First-principles data

crystal	system	method	H local vibrational mode (LVM) frequency, lowest of three, host frozen [cm-1]	vibrational wavenumber of H in the frozen host (intermediate mode of three) [cm-1]	highest of the three H normal-mode frequencies in a rigid host [cm-1]
atomic H on the Si/Ti-terminated Ti5Si3(0001) surface	2.1 H atoms/nm², most stable site	rev-vdW-DF2	802	1126	1135